Computed values

Within r²SCAN, the (10-11) surface of Sc2PbC [P63/mmc] is found to have a workfunction of 3.64 eV.
Cd2SeS [P213] was studied in r2SCAN+rVV10, where its bulk modulus equals 56 GPa.
Within HSE, Tl2MgS2 [Ibam] is found to have a theoretical E_g of 1.98 eV.
Within r²SCAN, D019 Fe3Ge [P6_3/mmc, No. 194] is found to have a theoretical E_g of 0.00 eV.
Within HSEsol, Mg31BeSe32 [P-43m, No. 215] is found to have a theoretical E_g of 3.55 eV.
cubic barium titanate was studied in r2SCAN+rVV10, where its density equals 6.13 g cm⁻³, its E_hull (compound itself excluded from the hull) equals 5 meV/atom and its E_coh per atom equals 6.62 eV per atom. When BaTiO3 (Pm-3m) is measured, the density is 6 g/cm³ (cubic perovskite).
Within HSE06 with spin-orbit coupling where it matters, at 300 K, Ba2Ge3SiO10 [Pc] is found to have an electron density-of-states effective mass (HSE06) of 0.53 m_e.
Within r²SCAN, ScTcC2 [R3m, No. 160] is found to have a density of 6.39 g cm⁻³, an E_hull (compound itself excluded from the hull) of 109 meV/atom, an E_coh per atom of 6.73 eV per atom and a DOS at the Fermi level of 0.08 per eV per atom.